Computed values

SevenNet-l3i5 (machine-learned potential) run on Br3 I1 Np4 O4 in I4mm, tetragonal (remark: doubtful: it includes the strain energy of another functional's geometry) finished: formation energy = -2.26 eV per atom